DFT results

At the r²SCAN level, the (112) surface plane of Mg3Sc(AsO4)(SO4)3 (P-4m2, no. 115) shows a surface formation energy of 1.14 J/m^2. At the r²SCAN level, the (100) surface plane of SrCaZrTiN4 (P4mm, no. 99) shows a surface formation energy of 1.19 J/m^2. According to r²SCAN, the (11-1) surface plane of Na3Li(C2O4)2 (P1, no. 1) has a surface formation energy of 0.32 J/m^2. According to r2SCAN+rVV10, the (0001) surface plane of InSCl (R3m, no. 160) has a surface formation energy of 0.12 J/m^2. According to r2SCAN+rVV10, the (011) surface plane of IrGe4As3 (P1, no. 1) (remark: may be polar) has a surface formation energy of 1.27 J/m^2. According to r²SCAN, the (10-14) surface plane of boron carbide (B13C2) has a surface formation energy of 2.67 J/m^2. According to r²SCAN, the (100) surface plane of LuAlO3 (LuAP) (Ia-3, no. 206) has a surface formation energy of 1.74 J/m^2. At the r²SCAN level, the (201) surface of ScTiTaOs4Al (P4/mmm) shows a surface formation energy of 3.16 J/m^2. At the r²SCAN level, the (331) surface plane of titanium iridium silicide (TiIrSi) (F-43m, no. 216) shows a surface formation energy of 1.79 J/m^2. At the r²SCAN level, the (11-22) surface plane of hcp zirconium shows a surface formation energy of 1.88 J/m^2. As measured, Zr (α (hcp), P63/mmc) has a mean surface energy of 1.9 J/m². According to r2SCAN+rVV10, the (112) surface of ThSi (I41/amd) has a surface formation energy of 1.29 J/m^2. According to r²SCAN, the (114) surface plane of vanadium boride (V5B6) (I41/amd, no. 141) has a surface formation energy of 3.31 J/m^2. At the r²SCAN level, the (110) surface of KInTe2 (I4/mcm) shows a surface formation energy of 0.20 J/m^2. According to r²SCAN, the (210) surface plane of ReO3-type aluminium fluoride has a surface formation energy of 0.98 J/m^2. According to r2SCAN+rVV10, the (010) surface plane of La3AgSb2Te2 (Cc, no. 9) has a surface formation energy of 0.85 J/m^2. At the r²SCAN level, the (10-3) surface of Ga3Al5Ge6SiAs9 (Cm) shows a surface formation energy of 0.75 J/m^2.